* Ti2Pt2GaBi(001) surface (I-42d, no. 122), outermost layer half a plane of Pt, subsurface Ti: r2SCAN work function 4.07 eV
* Zr4GeSi(100) surface (P4/mcc, no. 124), outermost layer Ge, subsurface Zr: r2SCAN work function 4.57 eV
* MgAu2Ga (P63/mmc), (0001) surface, ending in half a plane of Au over Ga: r2SCAN work function 4.37 eV
* ScV2Al20(111) surface (Fd-3m, no. 227), outermost layer Sc, subsurface 3 Al: r2SCAN work function 3.91 eV
* Rh3Te4(100) surface (C2/m, no. 12), outermost layer Te, subsurface Te and Rh: r2SCAN work function 5.00 eV
* Th2Zn17-type Y2Co17(01-12) surface, outermost layer 2 Co, subsurface YCo: r2SCAN work function 3.91 eV
* Li2Pd(10-11) surface (P6/mmm, no. 191), outermost layer Li, subsurface Pd: r2SCAN work function 3.19 eV
* MnInCr4S8(111) surface (F-43m, no. 216), outermost layer half a plane of Cr, subsurface Mn: r2SCAN work function 4.44 eV
* SrAgZn(110) surface (Imm2, no. 44), outermost layer half a plane of Sr, subsurface Ag: r2SCAN work function 2.74 eV
* antiperovskite Sc3InC (Pm-3m), (100) surface, ending in Sc2C over ScIn: r2SCAN work function 3.41 eV
* NbNiGe(001) surface (Pnma, no. 62), outermost layer Nb, subsurface Ge: r2SCAN work function 4.12 eV
* SrHfSb2(10-11) surface (R-3m, no. 166), outermost layer half a plane of Sr, subsurface Sb: r2SCAN+rVV10 work function 3.17 eV
* CaNi4B (P6/mmm), (0001) surface, ending in CaNi2 over 3 Ni: r2SCAN work function 3.79 eV
* Ni5Si(001) surface (Cmmm, no. 65), outermost layer 3 Ni, subsurface Ni2Si: r2SCAN work function 4.82 eV
* Ta6CN2(10-11) surface (P-31m, no. 162), outermost layer Ta, subsurface Ta, Ta and N: r2SCAN work function 3.79 eV
* Nb9WO25(001) surface (C2, no. 5), outermost layer O, subsurface NbO and O: r2SCAN+U work function 4.45 eV
* Heusler Ni2HfAl (Fm-3m), (111) surface, ending in half a plane of Al over Ni: r2SCAN work function 4.65 eV
* Ta5Al3C(0001) surface (P63/mcm, no. 193), outermost layer Ta3Al3, subsurface Ta2C: r2SCAN work function 4.48 eV
* SrPdIn (Pnma), (100) surface, ending in Sr over In: r2SCAN work function 2.42 eV
* Fe5SiB2 (I4/mcm), (110) surface, ending in 2 Fe over Fe2Si2: r2SCAN work function 4.63 eV
* ZrAu2(101) surface (I4/mmm, no. 139), outermost layer half a plane of Au, subsurface Au: r2SCAN work function 4.66 eV
* inverse perovskite Ba3PbO (Pm-3m), (111) surface, ending in O over Ba3Pb: r2SCAN+rVV10 work function 2.90 eV
* MnN (F-43m), (111) surface, ending in N over Mn: r2SCAN work function 5.18 eV
* Ba2GaSn3(20-1) surface (Cm, no. 8), outermost layer Sn, subsurface Ba and Sn: r2SCAN work function 3.54 eV